First-principles data

melt-quenched amorphous Hf0.94Ti0.06O2
functional: r²SCAN+rVV10
remark: a learned potential made the glass
mean Born charge (Hf): 5.04 e
mean Born charge (O): -2.51 e
mean Born charge (Ti): 4.58 e

amorphous As32Si25Te43
functional: r²SCAN+rVV10
remark: a learned potential made the glass
mean Born charge (As): -0.05 e
mean Born charge (Si): 1.72 e
mean Born charge (Te): -0.91 e

melt-quenched amorphous (SiO2)0.815(Na2O)0.185
functional: r²SCAN+rVV10
remark: a learned potential made the glass
mean Born charge (Na): 1.07 e
mean Born charge (O): -1.60 e
mean Born charge (Si): 3.08 e

amorphous In64Sn29Ga7 oxide
functional: r²SCAN+rVV10
remark: a learned potential made the glass
mean Born charge (Ga): 3.04 e
mean Born charge (In): 3.29 e
mean Born charge (O): -2.12 e
mean Born charge (Sn): 4.01 e

melt-quenched amorphous HfO2-Al2O3-MgO (21.6 mol% MgO and 13.6 mol% Al2O3, balance HfO2)
functional: r²SCAN+rVV10
remark: a learned potential made the glass
mean Born charge (Al): 2.95 e
mean Born charge (Hf): 4.78 e
mean Born charge (Mg): 2.15 e
mean Born charge (O): -2.27 e

melt-quenched amorphous B74N26 (density 3.061 g/cm³)
functional: r²SCAN+rVV10
remark: a learned potential made the glass; the glass is under strong stress
mean Born charge (B): 0.84 e
mean Born charge (N): -2.39 e

amorphous Si22Se78
functional: r²SCAN+rVV10
remark: a learned potential made the glass
mean Born charge (Se): -0.63 e
mean Born charge (Si): 2.23 e

melt-quenched amorphous Sn0.52In0.48O1.76
functional: r²SCAN+rVV10
remark: a learned potential made the glass
mean Born charge (In): 3.35 e
mean Born charge (O): -2.11 e
mean Born charge (Sn): 4.03 e

melt-quenched amorphous SiO2-La2O3-MgO-K2O (18.3 mol% La2O3, 9.8 mol% MgO and 3.7 mol% K2O, balance SiO2)
functional: r²SCAN+rVV10
remark: a learned potential made the glass
mean Born charge (K): 1.23 e
mean Born charge (La): 3.91 e
mean Born charge (Mg): 2.03 e
mean Born charge (O): -1.90 e
mean Born charge (Si): 3.18 e

melt-quenched amorphous Al0.67B0.33OxNy (N/(N+O) = 0.24)
functional: r²SCAN+rVV10
remark: a learned potential made the glass
mean Born charge (Al): 2.76 e
mean Born charge (B): 2.07 e
mean Born charge (N): -2.08 e
mean Born charge (O): -1.83 e

melt-quenched amorphous Se35Ge30Te27Sb8
functional: r²SCAN+rVV10
remark: a learned potential made the glass
mean Born charge (Ge): 2.28 e
mean Born charge (Sb): 2.93 e
mean Born charge (Se): -1.69 e
mean Born charge (Te): -1.11 e

melt-quenched amorphous GeO2-SiO2-TiO2-Ta2O5 (28.9 mol% SiO2, 24.4 mol% TiO2 and 11.1 mol% Ta2O5, balance GeO2)
functional: r²SCAN+rVV10
remark: a learned potential made the glass
mean Born charge (Ge): 3.58 e
mean Born charge (O): -1.99 e
mean Born charge (Si): 3.66 e
mean Born charge (Ta): 5.53 e
mean Born charge (Ti): 4.46 e

melt-quenched amorphous SiO2-CaO-P2O5-TiO2 (16.5 mol% CaO, 6.2 mol% TiO2 and 3.1 mol% P2O5, balance SiO2)
functional: r²SCAN+rVV10
remark: a learned potential made the glass
mean Born charge (Ca): 2.36 e
mean Born charge (O): -1.70 e
mean Born charge (P): 3.52 e
mean Born charge (Si): 3.27 e
mean Born charge (Ti): 3.96 e

melt-quenched amorphous ZrO2-Ta2O5-TiO2 (22 mol% Ta2O5 and 7.3 mol% TiO2, balance ZrO2)
functional: r²SCAN+rVV10
remark: a learned potential made the glass
mean Born charge (O): -2.55 e
mean Born charge (Ta): 5.99 e
mean Born charge (Ti): 4.91 e
mean Born charge (Zr): 5.33 e

melt-quenched amorphous Al2O3-MgO-SiO2 (33.3 mol% Al2O3 and 13.3 mol% SiO2, balance MgO)
functional: r²SCAN+rVV10
remark: a learned potential made the glass
mean Born charge (Al): 2.63 e
mean Born charge (Mg): 2.01 e
mean Born charge (O): -1.80 e
mean Born charge (Si): 3.04 e

melt-quenched amorphous ZrO2-HfO2-BaO (38 mol% HfO2 and 8 mol% BaO, balance ZrO2)
functional: r²SCAN+rVV10
remark: a learned potential made the glass
mean Born charge (Ba): 2.87 e
mean Born charge (Hf): 4.98 e
mean Born charge (O): -2.53 e
mean Born charge (Zr): 5.06 e

melt-quenched amorphous Si58C19H16O7 (density 2.292 g/cm³)
functional: r²SCAN+rVV10
remark: a learned potential made the glass
mean Born charge (C): -2.82 e
mean Born charge (H): -0.60 e
mean Born charge (O): -2.45 e
mean Born charge (Si): 1.39 e

melt-quenched amorphous Al2O3-GeO2 (33.3 mol% Al2O3, balance GeO2)
functional: r²SCAN+rVV10
remark: a learned potential made the glass
mean Born charge (Al): 2.86 e
mean Born charge (Ge): 3.37 e
mean Born charge (O): -1.78 e

melt-quenched amorphous Se42Ge36S22
functional: r²SCAN+rVV10
remark: a learned potential made the glass
mean Born charge (Ge): 2.38 e
mean Born charge (S): -1.55 e
mean Born charge (Se): -1.22 e

melt-quenched amorphous S50Sb29Ge21
functional: r²SCAN+rVV10
remark: a learned potential made the glass
mean Born charge (Ge): 2.41 e
mean Born charge (S): -1.98 e
mean Born charge (Sb): 1.65 e

melt-quenched amorphous Al2O3-doped ZnO (11.7 mol% Al2O3)
functional: r²SCAN+rVV10
remark: a learned potential made the glass
mean Born charge (Al): 2.66 e
mean Born charge (O): -1.97 e
mean Born charge (Zn): 2.05 e

melt-quenched amorphous Se54Sb27Ge19
functional: r²SCAN+rVV10
remark: a learned potential made the glass
mean Born charge (Ge): 2.26 e
mean Born charge (Sb): 2.33 e
mean Born charge (Se): -1.99 e

amorphous Sn37In31Si23Hf9 oxide
functional: r²SCAN+rVV10
remark: a learned potential made the glass
mean Born charge (Hf): 4.73 e
mean Born charge (In): 3.33 e
mean Born charge (O): -2.01 e
mean Born charge (Si): 3.40 e
mean Born charge (Sn): 4.00 e

melt-quenched amorphous Hf0.8Zr0.11Mg0.09OxNy (N/(N+O) = 0.35)
functional: r²SCAN+rVV10
remark: a learned potential made the glass
mean Born charge (Hf): 4.87 e
mean Born charge (Mg): 2.25 e
mean Born charge (N): -3.25 e
mean Born charge (O): -2.64 e
mean Born charge (Zr): 4.96 e